Computed values

| Compound | Space group | Case | Method | Remark | Result |
|---|---|---|---|---|---|
| magnesium indium oxide | Cmce, No. 64 | - | GGA-PBEsol | - | volume 12.3 Å³ per atom |
| CaCuBi | P63mc | - | HSE | doubtful: it includes the strain energy of another functional's geometry | formation energy -0.60 eV per atom |
| Ag3Co5 | P3m1, No. 156 | FM state | r²SCAN | - | calculated band gap 0.00 eV |
| PtGeNiSi3 | Pm, No. 6 | fixed PtPdNiSi3 cell | HSE | - | calculated band gap 0.00 eV |